- Si7C (Cm): GFN1-xTB (tight binding) atomic volume 19.0 Å³/atom
- InGaScAlS6 (R3): SevenNet-0 (machine-learned potential) (remark: without LO-TO splitting) highest phonon wavenumber at q = 0 (without LO–TO splitting) 340 cm-1
- WZ InP: GGA-PBE transverse elastic wave velocity in the polycrystal 2.598 km/s, Debye temperature Θ_D from the average sound velocity 289.3 K [experiment: InP (F-43m): transverse speed of sound 3.08 km/s, Debye temperature 425 K]
- HfGe2SiO8 (Pmmm): HSE06@PBE calculated lowest direct bandgap 3.459 eV